{"compound": "CaLaBi6", "space_group": "P4/mmm", "system": "neutral Bi vacancy (next to 8 Bi and 4 La), 32-atom cell, from the pure elements", "method": "DFT (PBEsol)", "remark": "doubtful", "defect formation enthalpy ΔHf [eV]": 0.8}
{"compound": "MgNi₂In₄", "space_group": "#166", "system": "(101̄1) surface plane, t_film = 11.1 Å", "method": "r2SCAN meta-GGA", "average nearest-neighbor distance [Å]": 2.608, "separation of the film's two opposite outermost atomic planes [Å]": 10.15, "minimum nearest-neighbour distance [Å]": 2.542}
{"compound": "HfS₂ (hafnium(IV) sulfide)", "system": "Ti_Hf center in a sheet, Ti doping level: 11.1%", "method": "HSE06 hybrid DFT", "theoretical largest eigenvalue gap in the neighborhood of the Fermi level [eV]": 1.927, "theoretical HOMO-LUMO energy gap ΔEHL [eV]": 1.927}
{"compound": "Sc₄InSnC₂", "space_group": "#187", "system": "(112̄0) surface plane, t_film = 8.3 Å", "method": "SevenNet-0 (machine-learned potential)", "surface formation energy [J/m²]": 1.2}
{"compound": "SrAgIn₂", "space_group": "#63", "system": "V_Sr⁰ center, 32 atoms per supercell, pure elements as reference", "method": "r2SCAN meta-GGA", "defect formation enthalpy ΔHf [eV]": 2.4}
{"compound": "La₂AgBi", "space_group": "#123", "system": "Laᵢ⁰ center, 32 atoms per supercell, pure elements as reference", "method": "r2SCAN+SOC", "remark": "doubtful: it includes the strain energy of another functional's geometry", "defect formation enthalpy ΔHf [eV]": 1.9}
{"compound": "Sr₂MgPt₄Ga₃", "space_group": "#115", "system": "V_Ga⁰ center (8-fold site), 40-atom supercell", "method": "WC", "DOS near EF (about ±0.4 eV) [states/eV per atom]": 0.428}
{"compound": "Ba3Os2RuRh3P6", "space_group": "F222", "method": "r2SCAN+SOC", "V/N [Å³ per atom]": 20}
{"compound": "Y₆Cu₂Zn₃Ag", "space_group": "#107", "method": "r2SCAN+D3(BJ)", "ΔHf [eV atom⁻¹]": -0.3}
{"compound": "Cs₂Se (dicesium selenide)", "system": "slab cut parallel to the (010) plane, thickness: approx. 10 Å", "method": "r2SCAN meta-GGA", "electron affinity (EA) [eV]": 0.6}
{"compound": "Fe₇InC₂", "space_group": "#225", "method": "LAK", "V/N [Å³ per atom]": 12}
{"compound": "Sr2AgSn5", "space_group": "I4mm", "system": "neutral H interstitial, 32-atom cell", "method": "DFT (PBEsol)", "DOS near EF (about ±0.4 eV) [states/eV per atom]": 0.409}
{"compound": "HfPtS₄", "space_group": "#164", "system": "V_S⁰ center (next to 3 Hf), 24-atom supercell", "method": "HSE06+D3(BJ)", "remark": "doubtful: a hybrid seldom loses a moment, so this one has probably kept a false state from its start", "theoretical largest eigenvalue gap in the neighborhood of the Fermi level [eV]": 1.219, "theoretical HOMO-LUMO energy gap ΔEHL [eV]": 0.031, "net spin magnetization integrated over the cell [μB]": 0.000, "maximum site-projected spin moment [μB]": 0.003}
{"compound": "Mg₃Ta₆O₁₁", "space_group": "#164", "system": "P_O center (next to 4 Ta), 1 out of 22", "method": "HSE06 hybrid DFT", "theoretical largest eigenvalue gap in the neighborhood of the Fermi level [eV]": 0.519, "theoretical HOMO-LUMO energy gap ΔEHL [eV]": 0.000}
{"compound": "Nb₁₄VSn", "space_group": "#123", "system": "Ta_Nb center (site 3 of 5), 1 out of 28", "method": "PET-OMAD-S (machine-learned potential)", "ΔE_sub [eV]": 0.1}
{"compound": "TaVO₅", "space_group": "#62", "system": "Ag_V center, 1 out of 4", "method": "HSE06 hybrid DFT", "theoretical largest eigenvalue gap in the neighborhood of the Fermi level [eV]": 1.642, "theoretical HOMO-LUMO energy gap ΔEHL [eV]": 1.642, "net spin magnetization integrated over the cell [μB]": 2, "maximum site-projected spin moment [μB]": 0.425}
{"compound": "MAX-phase Ti₂GaC", "system": "Si_C center, Si doping level: 12.5%", "method": "DFT-LDA", "DOS near EF (about ±0.4 eV) [states/eV per atom]": 0.441}
{"compound": "Mg₂AgF₅", "space_group": "#63", "system": "Cl_F center (site 3 of 3), 1 out of 30", "method": "HSE06 hybrid DFT", "theoretical largest eigenvalue gap in the neighborhood of the Fermi level [eV]": 4.029, "theoretical HOMO-LUMO energy gap ΔEHL [eV]": 4.029}
{"compound": "PtPd₂Ge₄", "space_group": "#166", "method": "GAM", "DOS near EF (about ±0.2 eV) [states/eV per atom]": 0.375}
{"compound": "TiIrCoAl", "space_group": "#99", "system": "Cu_Ir center, 1 out of 8", "method": "vdW-DF2", "DOS near EF (about ±0.4 eV) [states/eV per atom]": 0.720}
{"compound": "Ca3N2", "space_group": "P-3m1", "observed": "Ca3N2 (Ia-3): formation enthalpy = -439.3 kJ/mol (single crystal, 298 K)", "method": "HSE06 hybrid DFT", "ΔHf [eV atom⁻¹]": -0.7}
{"compound": "Mg₄TiPt₅", "space_group": "#123", "system": "(110) surface plane, t_film = 6.2 Å", "method": "r2SCAN meta-GGA", "surface formation energy [J/m²]": 1.5}
{"compound": "Zr₅Sb₃S", "space_group": "#162", "system": "V_Sb⁰ center, 54-atom supercell", "method": "r2SCAN meta-GGA", "DOS near EF (about ±0.4 eV) [states/eV per atom]": 0.561}
{"compound": "TaNiGa", "space_group": "#187", "system": "(112̄0) surface plane, t_film = 8.2 Å", "method": "DFT (PBEsol)", "DOS near EF (about ±0.2 eV) [states/eV per atom]": 0.909}